First-principles data

| formula | space group | case | theory | result |
|---|---|---|---|---|
| TiPdSi | Pnma | (100) surface, ending in Ti over Pd | r2SCAN meta-GGA | surface energy 2.4 J/m² |
| PbTi2O6 | C2/m | F on O's site, site 4i at 0.35 0 0.89, in equilibrium with the phases into which the crystal would decompose | r2SCAN with HSE06 band edges | formation energy with Fermi level in mid gap -0.49 eV |